compound & system & functional & remark & adsorption energy prior to reaction, negative for binding [eV] & energy of the separated products relative to the separated reactants [eV] & energy change from separated reactants to products still adsorbed on the surface [eV] & E$_{des}$ (product) [eV] \\
\hline
α-cristobalite SiO$_{2}$(101) with single silanols (one OH per surface Si) at 4.9 per nm² & reaction O-Sn(NMe2)3* + H → O-Sn(NMe2)2(NMeCH2)* + H2 (hydrogen abstraction by a radical; following O-H* + Sn(NMe2)4 → O-Sn(NMe2)3* + HNMe2; the grafted Sn is bonded to one O of the surface), A = 1.63 nm² per surface cell & r²SCAN+rVV10 & not checked against measurements & -0.12 & -0.67 & -0.70 & 0.03 \\